MS-B86bl run on Fe4Pt5Pd (space group P4/mmm), Ni substituting for Fe (site 2 of 2), 25% Ni finished: density of states N(E) averaged over approximately E_F ± 0.4 eV = 0.868 states/eV per atom, DOS spin polarization near E_F = -37.10 %, net magnetic moment of the simulation cell (spin only) = 12.24 μ_B, largest on-site spin moment = 3.183 μ_B